Simulation summary

Rb2GaScO4 (rubidium gallium scandium oxide) (P2/m), on the lattice of K2GaScO4 by PBEsol (remark: without LO-TO splitting) -> highest zone-center phonon 579 cm-1
NaYS2 (R-3m) by PBEsol -> lowest optical phonon at the zone centre (negative if imaginary) 128.2 cm⁻¹, mean lattice thermal conductivity at 300 K 4.790 W/(m K), lattice thermal conductivity across the c axis at 300 K 6.027 W/(m K), lattice thermal conductivity along the c axis at 300 K 2.316 W/(m K), mean lattice thermal conductivity at 300 K with a single isotope of each element 4.807 W/(m K)
Mg5CdZn4Sn2 (I4/mmm) by r²SCAN -> formation energy -0.02 eV/atom
CdAt2 (R-3m), at 1 GPa by AM05 -> theoretical smallest direct gap 1.472 eV
La2SeF2Cl2 (R-3m) by r2SCAN+D3(BJ) -> lattice constant a 4.193 Å, lattice constant c 31.16 Å, density 4.889 g/cm³, mean distance to the nearest neighbour 2.687 Å, shortest distance from La to its first shell of neighbours 2.421 Å, longest distance from La to its first shell of neighbours 2.421 Å
CuVO3 (copper vanadium oxide) (Cm) by HSE06 -> theoretical smallest direct gap 2.163 eV
Ba2Sb (barium antimonide) (Fm-3m) by rev-vdW-DF2 -> elastic constant C44 6.02 GPa, Poisson's ratio (Hill average) 0.352, longitudinal speed of sound in a polycrystal 2.791 km/s, transverse speed of sound in a polycrystal 1.333 km/s, elastic Debye temperature 124.9 K
La3CdAl3Ge2 (lanthanum cadmium aluminum germanide) (P-62m) by r²SCAN -> volume 23.9 Å³/atom
CrMn2Ni intermetallic (Fm-3m), +2.4% biaxial strain in the (001) plane by PET-OMat-S (machine-learned potential) -> energy relative to the unstrained cell 5.734 meV/atom, mean in-plane stress, positive in tension 3.654 GPa
Cs2Ca2AsBi (P4mm) by r²SCAN (remark: without LO-TO splitting) -> highest zone-center phonon 199 cm-1
AlInO2 (aluminum indium oxide) (I4mm) by MACE-MPA-0 (machine-learned potential) -> formation energy -1.98 eV/atom
Sc2Se (scandium selenide) (P-3m1) by r²SCAN -> formation energy -1.17 eV/atom